Simulation summary

Compound; Symmetry; measured; Theory; Result
Cu8Mg4Ge4Te15Cl; Cm; -; HSEsol; "density 5.34 g/cc; energy above the convex hull of competing phases 61 meV per atom"
Fe1 Ga15 Si8 Te8; C2; -; r²SCAN+rVV10; "density 4.83 g/cc; energy above the convex hull of competing phases 111 meV per atom; cohesive energy 3.53 eV per atom"
(SeClF5)(SeF6)11; P1; -; optB86b-vdW; "density 3.24 g/cc; energy above the convex hull of competing phases 9 meV per atom"
trigonal iridium ditelluride; -; density = 10.3 g/cm³ (X-ray density); r²SCAN+rVV10; "density 10.17 g/cc; energy above the convex hull of competing phases 37 meV per atom; cohesive energy 4.51 eV per atom; density of states at the Fermi energy 0.57 per eV per atom"